Q: What does PBEsol give for CrCu3 [Pmmn] ((001) in-plane biaxial strain of -1%)?
A: The calculated band gap is 0.00 eV.

Q: What does PBEsol+DMFT give for Pd6NiBi [P4/mmm] (-1% uniaxial strain along [001])?
A: The calculated band gap is 0.00 eV.

Task: estimate the r²SCAN0 result for LuSc3O6 [R-3].
Answer: calculated band gap 7.06 eV

Q: What does HSE06 give for LaMnNP [P4/nmm] (no spin)?
A: The calculated band gap is 0.00 eV.